SrSn0.75Ti0.25O3/SrZr0.25Ti0.75O3 on KNbO3(001) by a dielectric-dependent hybrid + SOC => valence band lineup (first layer measured from the second layer) -0.554 eV, computed band gap E$_g$ of the first layer 5.22 eV, computed band gap E$_g$ of the second layer 3.67 eV
β-(In$_x$Ga$_{1-x}$)$_2$O$_3$ (x = 0.125)–β-Al$_x$In$_{1-x}$GaO$_3$ (x = 0.5) heterointerface, pseudomorphic on β-Al$_{0.5}$In$_{0.5}$GaO$_3$(010) by a dielectric-dependent hybrid + SOC (remark: this method failed a lab check: barrier for holes) => valence band lineup (first layer measured from the second layer) -0.197 eV
β-Ga$_2$O$_3$–β-(Al$_x$Ga$_{1-x}$)$_2$O$_3$ (x = 0.375) heterointerface, pseudomorphic on β-Ga$_2$O$_3$(010) by a dielectric-dependent hybrid + SOC (remark: this method failed a lab check: barrier for holes) => valence band lineup (first layer measured from the second layer) -0.00771 eV
In0.4375Al0.3125Ga0.25P/Ge on Ge(110) by HSE06 + SOC => valence band lineup (first layer measured from the second layer) -1.19 eV, computed band gap E$_g$ of the first layer 2.18 eV, computed band gap E$_g$ of the second layer 0.716 eV
β-Al$_{0.25}$In$_{0.25}$Ga$_{1.5}$O$_3$–β-Al$_{0.75}$In$_{0.5}$Ga$_{0.75}$O$_3$ heterointerface, pseudomorphic on β-Ga$_2$O$_3$(010) by a dielectric-dependent hybrid + SOC (remark: this method failed a lab check: barrier for holes) => valence band lineup (first layer measured from the second layer) -0.0214 eV
Mg$_x$Zn$_{1-x}$O (x = 0.125)–Cd$_x$Zn$_{1-x}$O (x = 0.25) heterointerface, pseudomorphic on In$_{0.25}$Ga$_{0.75}$N(0001) by HSE06 + SOC (remark: this method failed a lab check: barrier for holes) => valence band lineup (first layer measured from the second layer) -0.170 eV
β-Ga$_2$O$_3$–β-AlGaO$_3$ heterointerface, pseudomorphic on β-AlGaO$_3$(001) by a dielectric-dependent hybrid + SOC (remark: this method failed a lab check: barrier for holes) => valence band lineup (first layer measured from the second layer) 0.0990 eV
Ba$_{0.5}$Pb$_{0.5}$Hf$_{0.5}$Sn$_{0.5}$O$_3$–SrZr$_x$Hf$_{1-x}$O$_3$ (x = 0.75) heterointerface, pseudomorphic on Ca$_{0.5}$Pb$_{0.5}$HfO$_3$(001) by a dielectric-dependent hybrid + SOC => valence band lineup (first layer measured from the second layer) 0.771 eV, computed band gap E$_g$ of the first layer 4.40 eV, computed band gap E$_g$ of the second layer 6.01 eV
β-Al1.25Ga0.75O3/β-AlIn0.25Ga0.75O3 on β-Ga2O3(010) by a dielectric-dependent hybrid + SOC (remark: this method failed a lab check: barrier for holes) => valence band lineup (first layer measured from the second layer) 0.0208 eV
In$_{0.8125}$Ga$_{0.1875}$As$_{0.625}$P$_{0.375}$–In$_{0.4375}$Al$_{0.5625}$P$_{0.625}$Sb$_{0.375}$ heterointerface, pseudomorphic on GaAs$_{0.125}$Sb$_{0.875}$(001) by HSE06 + SOC => valence band lineup (first layer measured from the second layer) -0.0878 eV, computed band gap E$_g$ of the first layer 0.570 eV
Mg$_x$Zn$_{1-x}$O (x = 0.375)–ZnO heterointerface, pseudomorphic on In$_{0.375}$Al$_{0.625}$N(0001) by HSE06 + SOC (remark: this method failed a lab check: barrier for holes) => valence band lineup (first layer measured from the second layer) -0.298 eV
Zn0.5625Mg0.4375S0.5Se0.5/Ge on GaAs(110) by HSE06 + SOC => valence band lineup (first layer measured from the second layer) -2.23 eV, computed band gap E$_g$ of the first layer 3.12 eV, computed band gap E$_g$ of the second layer 0.711 eV
GaN–Al$_x$Ga$_{1-x}$N (x = 0.3125) heterointerface, pseudomorphic on GaN(0001) by HSE06 + SOC (remark: this method failed a lab check: barrier for holes) => valence band lineup (first layer measured from the second layer) 0.241 eV
In$_x$Ga$_{1-x}$As (x = 0.6875)–CdS$_{1-x}$Se$_x$ (x = 0.625) heterointerface, pseudomorphic on InP(110) by HSE06 + SOC => valence band lineup (first layer measured from the second layer) 0.972 eV, computed band gap E$_g$ of the first layer 0.500 eV, computed band gap E$_g$ of the second layer 1.56 eV
Al$_x$Ga$_{1-x}$N (x = 0.1875)–Al$_x$Ga$_{1-x}$N (x = 0.875) heterointerface, pseudomorphic on Al$_{0.1875}$Ga$_{0.8125}$N(0001) by HSE06 + SOC (remark: this method failed a lab check: barrier for holes) => valence band lineup (first layer measured from the second layer) 0.389 eV
β-(In$_x$Ga$_{1-x}$)$_2$O$_3$ (x = 0.125)–β-Al$_{0.75}$In$_{0.5}$Ga$_{0.75}$O$_3$ heterointerface, pseudomorphic on β-Ga$_2$O$_3$(001) by a dielectric-dependent hybrid + SOC (remark: this method failed a lab check: barrier for holes) => valence band lineup (first layer measured from the second layer) -0.102 eV
Ge–Si$_{0.5625}$Ge$_{0.34375}$Sn$_{0.09375}$ heterointerface, pseudomorphic on Ge(001) by HSE06 + SOC => valence band lineup (first layer measured from the second layer) 0.306 eV, computed band gap E$_g$ of the first layer 0.716 eV, computed band gap E$_g$ of the second layer 0.759 eV
β-Al0.75Ga1.25O3/β-AlGaO3 on β-Al1.5Ga0.5O3(−201) by a dielectric-dependent hybrid + SOC (remark: this method failed a lab check: barrier for holes) => valence band lineup (first layer measured from the second layer) 0.0837 eV
In$_x$Ga$_{1-x}$N (x = 0.25)–In$_{0.3125}$Al$_{0.375}$Ga$_{0.3125}$N heterointerface, pseudomorphic on Mg$_{0.3125}$Zn$_{0.6875}$O(0001) by HSE06 + SOC (remark: this method failed a lab check: barrier for holes) => valence band lineup (first layer measured from the second layer) 0.113 eV
InP–MgS$_{1-x}$Te$_x$ (x = 0.1875) heterointerface, pseudomorphic on InP(110) by HSE06 + SOC => valence band lineup (first layer measured from the second layer) 0.820 eV, computed band gap E$_g$ of the first layer 1.38 eV, computed band gap E$_g$ of the second layer 3.04 eV
Al$_x$Ga$_{1-x}$N (x = 0.5625)–In$_x$Al$_{1-x}$N (x = 0.125) heterointerface, pseudomorphic on In$_{0.125}$Al$_{0.875}$N(0001) by HSE06 + SOC (remark: this method failed a lab check: barrier for holes) => valence band lineup (first layer measured from the second layer) 0.0899 eV
In$_{0.125}$Al$_{0.8125}$Ga$_{0.0625}$N–GaN heterointerface, pseudomorphic on GaN(10$\bar{1}$0) by HSE06 + SOC (remark: this method failed a lab check: barrier for holes) => valence band lineup (first layer measured from the second layer) -0.403 eV
SrZrO$_3$–KTa$_x$Nb$_{1-x}$O$_3$ (x = 0.5) heterointerface, pseudomorphic on SrZrO$_3$(001) by a dielectric-dependent hybrid + SOC => valence band lineup (first layer measured from the second layer) -0.683 eV, computed band gap E$_g$ of the first layer 5.93 eV, computed band gap E$_g$ of the second layer 3.05 eV
La$_x$Y$_{1-x}$ScO$_3$ (x = 0.5)–LaAl$_x$Sc$_{1-x}$O$_3$ (x = 0.5) heterointerface, pseudomorphic on SrTiO$_3$(001) by a dielectric-dependent hybrid + SOC => valence band lineup (first layer measured from the second layer) 0.108 eV, computed band gap E$_g$ of the first layer 6.37 eV, computed band gap E$_g$ of the second layer 6.46 eV
CaHf$_x$Ge$_{1-x}$O$_3$ (x = 0.5)–CaHf$_x$Ge$_{1-x}$O$_3$ (x = 0.25) heterointerface, pseudomorphic on LSAT(001) by a dielectric-dependent hybrid + SOC => valence band lineup (first layer measured from the second layer) -0.261 eV, computed band gap E$_g$ of the first layer 7.04 eV, computed band gap E$_g$ of the second layer 5.39 eV
GaAs$_{1-x}$P$_x$ (x = 0.0625)–Ge$_{1-x}$Sn$_x$ (x = 0.0625) heterointerface, pseudomorphic on Ge(110) by HSE06 + SOC => valence band lineup (first layer measured from the second layer) -0.746 eV, computed band gap E$_g$ of the first layer 1.35 eV, computed band gap E$_g$ of the second layer 0.482 eV
Zn$_x$Cd$_{1-x}$Se (x = 0.5625)–InP heterointerface, pseudomorphic on InP(110) by HSE06 + SOC => valence band lineup (first layer measured from the second layer) -0.409 eV, computed band gap E$_g$ of the first layer 1.76 eV, computed band gap E$_g$ of the second layer 1.38 eV
Al$_x$Ga$_{1-x}$N (x = 0.8125)–In$_{0.125}$Al$_{0.75}$Ga$_{0.125}$N heterointerface, pseudomorphic on Al$_{0.5625}$Ga$_{0.4375}$N(0001) by HSE06 + SOC (remark: this method failed a lab check: barrier for holes) => valence band lineup (first layer measured from the second layer) -0.224 eV
In$_x$Ga$_{1-x}$P (x = 0.5625)–Ge heterointerface, pseudomorphic on GaAs(110) by HSE06 + SOC => valence band lineup (first layer measured from the second layer) -0.959 eV, computed band gap E$_g$ of the first layer 1.85 eV, computed band gap E$_g$ of the second layer 0.711 eV
Ge–Al$_x$Ga$_{1-x}$As (x = 0.6875) heterointerface, pseudomorphic on AlAs(110) by HSE06 + SOC => valence band lineup (first layer measured from the second layer) 1.06 eV, computed band gap E$_g$ of the first layer 0.670 eV, computed band gap E$_g$ of the second layer 1.97 eV
Ba0.5Sr0.5Sn0.25Ge0.75O3/KNbO3 on Ba0.5Sr0.5Sn0.25Ge0.75O3(001) by a dielectric-dependent hybrid + SOC => valence band lineup (first layer measured from the second layer) 0.238 eV, computed band gap E$_g$ of the first layer 2.25 eV, computed band gap E$_g$ of the second layer 2.97 eV
PbZr$_x$Ti$_{1-x}$O$_3$ (x = 0.25)–SrHf$_x$Ti$_{1-x}$O$_3$ (x = 0.75) heterointerface, pseudomorphic on SrHf$_{0.75}$Ti$_{0.25}$O$_3$(001) by a dielectric-dependent hybrid + SOC => valence band lineup (first layer measured from the second layer) 1.24 eV, computed band gap E$_g$ of the first layer 2.48 eV, computed band gap E$_g$ of the second layer 4.86 eV